First-principles data

| crystal | space group | method | remark | result |
|---|---|---|---|---|
| Sc₅SbSe₄ | Immm | r²SCAN | - | Wulff shape elongation 1.12; flatness of the minimum-surface-energy crystal shape 1; fraction of the Wulff shape covered by the predominant {hkl} family 69 %; average surface energy of the equilibrium crystal shape 0.47 J m-2; ΔE_f (5 nm particle) -1.561 eV atom⁻¹; sphericity of the equilibrium crystal shape 0.80 |
| ordered Cs₀.₅Rb₀.₅LaThTiO₆ | P4̄ | r²SCAN | with most of the surface rearranged | Wulff shape elongation 1.05; flatness of the minimum-surface-energy crystal shape 1; average surface energy of the equilibrium crystal shape 0.83 J m-2; ΔE_f (5 nm particle) -3.277 eV atom⁻¹; sphericity of the equilibrium crystal shape 0.93 |
| ZrTaC2 | P63/mmc | r²SCAN | - | Wulff shape elongation 1.17; flatness of the minimum-surface-energy crystal shape 1; fraction of the Wulff shape covered by the predominant {hkl} family 36 %; average surface energy of the equilibrium crystal shape 2.50 J m-2; ΔE_f (5 nm particle) -0.569 eV atom⁻¹; sphericity of the equilibrium crystal shape 0.95 |
| HgIn₄Se₃ | Pmn2₁ | r²SCAN+rVV10 | with most of the surface rearranged | Wulff shape elongation 1; flatness of the minimum-surface-energy crystal shape 1.03; average surface energy of the equilibrium crystal shape 0.36 J m-2; ΔE_f (5 nm particle) -0.282 eV atom⁻¹; sphericity of the equilibrium crystal shape 0.96 |
| Y4TaN5 | I4 | r²SCAN+rVV10 | - | Wulff shape elongation 1; flatness of the minimum-surface-energy crystal shape 1.06; fraction of the Wulff shape covered by the predominant {hkl} family 60 %; average surface energy of the equilibrium crystal shape 1.44 J m-2; ΔE_f (5 nm particle) -1.678 eV atom⁻¹; sphericity of the equilibrium crystal shape 0.84 |
| Nd2MgCu2 | P4/mbm | r²SCAN | - | Wulff shape elongation 1; flatness of the minimum-surface-energy crystal shape 1.06; fraction of the Wulff shape covered by the predominant {hkl} family 37 %; average surface energy of the equilibrium crystal shape 1.03 J m-2; ΔE_f (5 nm particle) -0.001 eV atom⁻¹; sphericity of the equilibrium crystal shape 0.96 |
| SrSc₄O₆ | Cmcm | r²SCAN | - | Wulff shape elongation 1.11; flatness of the minimum-surface-energy crystal shape 1.09; fraction of the Wulff shape covered by the predominant {hkl} family 34 %; average surface energy of the equilibrium crystal shape 1.03 J m-2; ΔE_f (5 nm particle) -3.327 eV atom⁻¹; sphericity of the equilibrium crystal shape 0.92 |
| MgHf₄N₅ | I4/m | r²SCAN | - | Wulff shape elongation 1.02; flatness of the minimum-surface-energy crystal shape 1; average surface energy of the equilibrium crystal shape 1.68 J m-2; ΔE_f (5 nm particle) -1.652 eV atom⁻¹; sphericity of the equilibrium crystal shape 0.81 |
| HgCdZn₂Ti₉N₈ | P2/m | r²SCAN | - | Wulff shape elongation 1.26; flatness of the minimum-surface-energy crystal shape 3.07; fraction of the Wulff shape covered by the predominant {hkl} family 63 %; average surface energy of the equilibrium crystal shape 0.89 J m-2; ΔE_f (5 nm particle) -1.397 eV atom⁻¹; sphericity of the equilibrium crystal shape 0.67 |
| CsRh48Te8 | P-42m | r²SCAN+rVV10 | - | Wulff shape elongation 1; flatness of the minimum-surface-energy crystal shape 7.03; fraction of the Wulff shape covered by the predominant {hkl} family 79 %; average surface energy of the equilibrium crystal shape 0.62 J m-2; ΔE_f (5 nm particle) 0.066 eV atom⁻¹; sphericity of the equilibrium crystal shape 0.53 |
| Sc₂₇GeN₂₄ | P3m1 | r²SCAN | - | Wulff shape elongation 1; flatness of the minimum-surface-energy crystal shape 2.12; fraction of the Wulff shape covered by the predominant {hkl} family 53 %; average surface energy of the equilibrium crystal shape 2.09 J m-2; ΔE_f (5 nm particle) -1.797 eV atom⁻¹; sphericity of the equilibrium crystal shape 0.78 |
| In5Se | C2/m | r²SCAN+rVV10 | - | Wulff shape elongation 1.06; flatness of the minimum-surface-energy crystal shape 1.13; fraction of the Wulff shape covered by the predominant {hkl} family 45 %; average surface energy of the equilibrium crystal shape 0.47 J m-2; ΔE_f (5 nm particle) -0.055 eV atom⁻¹; sphericity of the equilibrium crystal shape 0.91 |
| RbHf₆N₇ | P3m1 | r²SCAN | - | Wulff shape elongation 1; fraction of the Wulff shape covered by the predominant {hkl} family 73 %; sphericity of the equilibrium crystal shape 0.59 |
| Ti10Cd2PbB16 | Immm | r²SCAN | - | Wulff shape elongation 1.01; flatness of the minimum-surface-energy crystal shape 8.94; fraction of the Wulff shape covered by the predominant {hkl} family 82 %; average surface energy of the equilibrium crystal shape 0.69 J m-2; sphericity of the equilibrium crystal shape 0.46 |
| Ti₅N₆ | Cmc2₁ | r²SCAN | - | Wulff shape elongation 1.01; flatness of the minimum-surface-energy crystal shape 1.04; fraction of the Wulff shape covered by the predominant {hkl} family 33 %; average surface energy of the equilibrium crystal shape 1.79 J m-2; ΔE_f (5 nm particle) -1.551 eV atom⁻¹; sphericity of the equilibrium crystal shape 0.95 |
| In3Si23 | Pm-3n | r²SCAN | with most of the surface rearranged | Wulff shape elongation 1; flatness of the minimum-surface-energy crystal shape 1; average surface energy of the equilibrium crystal shape 0.91 J m-2; ΔE_f (5 nm particle) 0.270 eV atom⁻¹; sphericity of the equilibrium crystal shape 0.97 |